rev-vdW-DF2 gives Ti(CH$_2$)Cl$_3$(ads) on Ti$_5$Si$_3$(0001) with Si/Ti termination (remark: the program warned about an electronic state) a shortest Ti–Si bond length between adsorbate and surface of 2.45 Å, a shortest Ti(adsorbate)–Ti(surface) bond length of 2.80 Å, a shortest C–Ti bond length between adsorbate and surface of 2.20 Å, a shortest H–Ti bond length between adsorbate and surface of 1.99 Å, a shortest Cl–Ti bond length between adsorbate and surface of 2.45 Å and a d_Ti–C of the adsorbed species of 2.19 Å.